First-principles data

According to DFT (r2SCAN), the (001) surface of Ag2Cu7 (Immm) (12.5 Å film) (remark: doubtful) has a DOS within ~0.2 eV of E_F of 0.330 states/eV per atom.
According to HISS, a (001) film of Sc2ZrN3 (about 10 Å thick ({110} on the underlying cubic axes), with Al for the outermost Sc) has a work function Φ of 4.36 eV.
According to PBEsol+D3(BJ), a zinc-on-gallium substitution (Zn_Ga) in rhombohedral GaTlF6 (No. 148) (substituted fraction x = 1/4) has a total magnetization of the cell of 1 μ_B and a largest local magnetic moment (spin contribution) of 0.194 μ_B.
According to WC, the (110) surface of MnP-type PtGe (Pnma) (4.7 Å film) has a work function Φ of 4.79 eV.
According to DFT (r2SCAN), a neutral Sb vacancy (next to 3 Al and 1 Ga) in Ga3AlAs3Sb (R3m) (48-atom cell, from the pure elements) (remark: doubtful) has an energy of formation of 2.65 eV.
At the DFT (PBEsol) level, tetragonal Sn4MnTe4Se (No. 79) shows a largest local magnetic moment (spin contribution) of 4.121 μ_B and an alloy formation enthalpy from the I4 parent compounds MnSn4Te5 and MnSn4Se5 of -3.526 meV/atom.
According to DFT (LDA), a neutral indium monovacancy (V_In) (next to 2 As and 2 P) in triclinic GaIn3PAs3 (No. 1) (32-atom cell, μ_i = μ_i(pure element)) (remark: doubtful: it includes the strain energy of another functional's geometry) has an energy of formation of 3.96 eV.
According to PBEsol+DMFT, trigonal CoFe3Mn2 (No. 156) has a largest paramagnetic-state d-shell local moment at long times of 2.468 μ_B and a largest unscreened (instantaneous) d-shell local moment of 2.963 μ_B.